DFT results

Ni4LaAs2 (R-3m); r²SCAN; per-atom electron population of the occupied As(4s) states: 1.5; DOS-weighted average of E − E_F over occupied As 4s states: -12.23 eV; per-atom electron population of the occupied As(4p) states: 3.8; DOS-weighted average of E − E_F over occupied As 4p states: -4.56 eV
BiCuBaAs (P4/nmm); r2SCAN+rVV10; DOS at E_F: 0.51 per eV per atom
WFeNi2 (I-4m2); r²SCAN; per-atom electron population of the occupied W(5d) states: 5.1; DOS-weighted average of E − E_F over occupied W 5d states: -3.27 eV; per-atom electron population of the occupied Fe(3d) states: 6.8; DOS-weighted average of E − E_F over occupied Fe 3d states: -2.36 eV; per-atom electron population of the occupied Ni(3d) states: 8.8; DOS-weighted average of E − E_F over occupied Ni 3d states: -2.29 eV
Au2Cu2Se7 (P-1); r2SCAN+rVV10; ratio of bulk to shear moduli (K/G): 1.83; P-wave velocity V_P: 2.51 km/s; transverse sound velocity: 1.41 km/s; average speed of sound: 1.57 km/s; Debye temperature T_D: 159 K; κ_min: 0.34 W/(m·K)